{"compound": "Ba3SrTa2O9", "space_group": "P-3m1, No. 164", "system": "biaxially strained by +1.2% in the (10-10) plane", "method": "HSE06", "calculated direct gap Eg,dir [eV]": 5.079, "E(ε) − E(0) [meV per atom]": 2.416, "mean in-plane stress σ∥ (positive = tensile) [GPa]": 2.023}
{"compound": "orthorhombic perovskite YInO3", "method": "HSE06", "calculated direct gap Eg,dir [eV]": 4.284}
{"compound": "TiAuGa", "space_group": "F-43m", "method": "PBEsol", "conduction-band effective mass [mₑ]": 0.69}
{"compound": "Na2PbGeSe4", "space_group": "Cm, No. 8", "system": "+2.25% biaxial strain in (010), no Poisson relaxation", "method": "HSE06", "average nearest-neighbor distance ⟨dNN⟩ [Å]": 2.591, "distance from germanium to the closest atom in its first coordination shell [Å]": 2.353, "d_max from Ge to its first coordination shell [Å]": 2.412}
{"compound": "KAuI2", "space_group": "C2/m, No. 12", "method": "PBEsol", "formation energy per atom [eV/atom]": -0.8}
{"compound": "AgCu2Al", "space_group": "I4/mmm", "method": "HSE06", "calculated VBM–CBM gap [eV]": 0.0}
{"compound": "NbV2Au3", "space_group": "P4/mmm, No. 123", "method": "MACE-MPA-0 (machine-learned potential)", "G_VRH [GPa]": 62.98, "Hill-averaged Young's modulus [GPa]": 167.4, "elastic tensor component C11 [GPa]": 233.1, "elastic tensor component C12 [GPa]": 108.0, "elastic tensor component C13 [GPa]": 136.7, "elastic tensor component C33 [GPa]": 240.7}
{"compound": "BaGeN2", "space_group": "P4/nmm", "method": "optB88-vdW", "formation energy per atom [eV/atom]": -0.6}